## BiLuO4 (space group I4_1/amd)
DD-PBE0 results
calculated smallest direct gap: 2.355 eV

## sodium lanthanum titanate (NaLaTi2O6) (space group P4/mmm), +1% isotropic strain within the (100) plane
r²SCAN+rVV10 results
calculated smallest direct gap: 2.605 eV

## C3H4I2O2 (space group P21/c), at 1.5 GPa
DD-RSH-CAM results
calculated smallest direct gap: 5.151 eV

## ordered Pb2CdTe0.5S0.5Se2 (space group C2), +0.8% isotropic strain within the (100) plane
M06-SX results
calculated smallest direct gap: 1.353 eV

## Al3ZnAsSe4 (space group P1)
PBE0 results
calculated smallest direct gap: 3.977 eV

## ordered Zr0.75Ti0.25O2 (space group P-43m), -2.4% isotropic strain within the (001) plane
DD-r²SCANH results
calculated smallest direct gap: 5.642 eV

## Ga5N2P2As (space group Imm2)
evGW@r²SCAN results
calculated smallest direct gap: 1.586 eV

## SnZnY2O6 (space group C2/m), under an applied pressure of 5 GPa
DD-RSH-CAM results
calculated smallest direct gap: 5.900 eV
median energy of the optical transitions: 11.89 eV

## C14H12N2O4 (space group P-1)
DD-RSH-CAM results
calculated smallest direct gap: 5.866 eV

## C7H4BrNO (space group P2_1), under an applied pressure of 4 GPa
r²SCAN+D3(BJ)-ATM results
calculated smallest direct gap: 2.652 eV

## PtSrF6 (space group Fm-3m), +4.5% equibiaxial strain in (001), other strain components zero
DSH results
calculated smallest direct gap: 9.267 eV

## chalcopyrite cadmium germanium phosphide, +2.4% equibiaxial strain in (110), other strain components zero
DD-r²SCANH results
calculated smallest direct gap: 1.280 eV
median energy of the optical transitions: 4.234 eV
experiment: unstrained CdGeP2 (I-42d): band gap = 1.8 eV